Simulation summary

PBE0-D3(BJ) predicts that gaseous Ta(SiH3)F4 has a d(Ta-Si), centre to ligand of 2.646 Å, a minimum Ta-F distance from the central atom to a ligand of 1.844 Å, a maximum Ta-F distance between the central atom and its ligands of 1.870 Å, an IAO atomic charge at the Ta centre of 1.91 e and a q_Bader(Ta), central atom of 2.68 e. ωB97X-D3(BJ) predicts that gaseous Ta(SiCl3)Cl4⁺ (doublet, rearranged, cation of: tetrachloro(trichlorosilyl)tantalum) has a Ta–Si separation of 3.437 Å and a shortest Ta–Cl interatomic distance of 2.240 Å.